First-principles data

AM05 run on Si4CGe3 in Pmm2, Si-site P (PSi) (site 8 of 8), 6.25% P finished: average DOS within approximately ±0.4 eV of the Fermi level = 0.134 states/eV per atom
HSEsol run on Sn6InCu3Au2 in Cm, neutral Au antisite on the Cu site (AuCu) (next to 1 Cu, 1 In and 6 Sn), 36-atom cell finished: average DOS within approximately ±0.4 eV of the Fermi level = 0.295 states/eV per atom
r²SCAN run on ZrIn2Ga in P4/mmm, Ta substituting for Zr, 1 in 8 finished: average DOS within approximately ±0.4 eV of the Fermi level = 0.406 states/eV per atom
r²SCAN run on Ni4Co7Ru in P3m1 finished: average DOS within approximately ±0.4 eV of the Fermi level = 0.899 states/eV per atom, spin polarisation in the vicinity of the Fermi level = -54.71 %, largest atomic spin magnetic moment = 1.942 μ_B
r²SCAN run on Pd9MnSc2 in P4/mmm finished: average DOS within approximately ±0.4 eV of the Fermi level = 0.709 states/eV per atom, spin polarisation in the vicinity of the Fermi level = -2.51 %, largest atomic spin magnetic moment = 4.298 μ_B
GFN1-xTB (tight binding) run on Mo3ZrS7Te in P3m1, neutral S vacancy (VS) (site 6 of 7), 36-atom cell (remark: doubtful: it relaxed to a cell whose proportions differ from the given one's by over 8%) finished: average DOS within approximately ±0.4 eV of the Fermi level = 0.207 states/eV per atom
HISS run on Cu3Au-type Ir3Nb, Ir-site Ti (TiIr), 1 in 24 finished: average DOS within approximately ±0.4 eV of the Fermi level = 0.255 states/eV per atom
PBEsol run on Hf2ZrVSe8 in P2/m, Ta substituting for Hf (site 1 of 2), 1 in 4 finished: average DOS within approximately ±0.4 eV of the Fermi level = 0.289 states/eV per atom, spin polarisation in the vicinity of the Fermi level = 61.04 %, total magnetic moment per cell = 3.006 μ_B, largest atomic spin magnetic moment = 1.919 μ_B
HSE06 run on Mg3Sc2Au2Zn in P-4m2, Hg substituting for Zn, 1 in 4 finished: average DOS within approximately ±0.4 eV of the Fermi level = 0.409 states/eV per atom
r2SCAN+SOC run on ZrTi2C3 in I4/mmm finished: average DOS within approximately ±0.4 eV of the Fermi level = 0.138 states/eV per atom
HSE06 run on CuNi2Ti in Pmmn, Ti-site Zr (ZrTi), 1 in 8 finished: average DOS within approximately ±0.4 eV of the Fermi level = 0.375 states/eV per atom
PBEsol run on AlMn8Zr3 in P3m1, Zr-site Ta (TaZr) (next to 12 Mn and 4 Zr), 1 in 9 finished: average DOS within approximately ±0.4 eV of the Fermi level = 1.216 states/eV per atom, spin polarisation in the vicinity of the Fermi level = 2.24 %, total magnetic moment per cell = 1.689 μ_B, largest atomic spin magnetic moment = 0.496 μ_B
r²SCAN run on In5Ti2 in P4/mbm, Ti-site Sn (SnTi), 1 in 8 finished: average DOS within approximately ±0.4 eV of the Fermi level = 0.583 states/eV per atom
PBEsol run on TaNb2SiC4 in P3m1, neutral Ta vacancy, 32-atom cell finished: average DOS within approximately ±0.4 eV of the Fermi level = 0.390 states/eV per atom
r²SCAN run on Sn2Mo in I4/mcm finished: average DOS within approximately ±0.4 eV of the Fermi level = 0.443 states/eV per atom
r²SCAN run on VNb4TaC3 in P3m1, C-site N (N_C) (next to 3 Nb and 3 V), 1 in 12 finished: average DOS within approximately ±0.4 eV of the Fermi level = 0.404 states/eV per atom